DFT results

## AgI (P63/mmc)
r2SCAN+D4 results
DOS effective mass of electrons mde: 0.17 m_0
minimum interband spacing to the next-higher band over near-edge electron states: 2.04 eV
effective electron mass mn* in the direction of lowest mass: 0.12 m_0
effective electron mass mn* in the direction of largest mass: 0.38 m_0
vertical energy gap from the conduction band edge to the next band up: 2.20 eV
hole density-of-states effective mass: 4.46 m_0
measured: AgI (phase not stated): electron mass = 0.53 m_e (weighted average over directions)

## orthorhombic SrSnO3 (Imma)
r2SCAN results
DOS effective mass of electrons mde: 0.34 m_0
effective electron mass mn* in the direction of lowest mass: 0.30 m_0
effective electron mass mn* in the direction of largest mass: 0.37 m_0
vertical energy gap from the conduction band edge to the next band up: 3.85 eV
hole density-of-states effective mass: 4.75 m_0
hole effective mass in the lightest direction: 1.30 m_0

## ZrGeTe4 (Cmc21)
r2SCAN+rVV10 results
DOS effective mass of electrons mde: 0.67 m_0
effective electron mass mn* in the direction of lowest mass: 0.33 m_0
effective electron mass mn* in the direction of largest mass: 0.50 m_0
vertical energy gap from the conduction band edge to the next band up: 0.00 eV
hole density-of-states effective mass: 0.52 m_0
hole effective mass in the lightest direction: 0.31 m_0

## YPtI (R-3m)
r2SCAN+rVV10 results
DOS effective mass of electrons mde: 4.19 m_0
effective electron mass mn* in the direction of lowest mass: 0.72 m_0
effective electron mass mn* in the direction of largest mass: 3.79 m_0
vertical energy gap from the conduction band edge to the next band up: 1.57 eV
hole density-of-states effective mass: 8.19 m_0
hole effective mass in the lightest direction: 1.19 m_0

## tetragonal LiMnSb (P4/nmm)
r2SCAN+rVV10 results
DOS effective mass of electrons mde: 3.46 m_0
effective electron mass mn* in the direction of lowest mass: 1.27 m_0
effective electron mass mn* in the direction of largest mass: 2.17 m_0
vertical energy gap from the conduction band edge to the next band up: 0.00 eV
hole density-of-states effective mass: 2.86 m_0
hole effective mass in the lightest direction: 0.73 m_0

## trigonal BaCd2As2 (P-3m1)
r2SCAN+rVV10 results
DOS effective mass of electrons mde: 0.18 m_0
effective electron mass mn* in the direction of lowest mass: 0.10 m_0
effective electron mass mn* in the direction of largest mass: 0.32 m_0
vertical energy gap from the conduction band edge to the next band up: 0.04 eV
hole density-of-states effective mass: 0.46 m_0
hole effective mass in the lightest direction: 0.10 m_0

## orthorhombic Pb2IBr2Cl (Pmc21)
r2SCAN+rVV10 results
DOS effective mass of electrons mde: 1.51 m_0
effective electron mass mn* in the direction of lowest mass: 0.31 m_0
effective electron mass mn* in the direction of largest mass: 2.63 m_0
vertical energy gap from the conduction band edge to the next band up: 0.15 eV
hole density-of-states effective mass: 0.74 m_0
hole effective mass in the lightest direction: 0.64 m_0

## trigonal ZnGeTeO6 (P312)
r2SCAN results
DOS effective mass of electrons mde: 0.287 m_0
effective electron mass mn* in the direction of lowest mass: 0.275 m_0
effective electron mass mn* in the direction of largest mass: 0.332 m_0
vertical energy gap from the conduction band edge to the next band up: 3.85 eV
hole density-of-states effective mass: 12.709 m_0
hole effective mass in the lightest direction: 1.522 m_0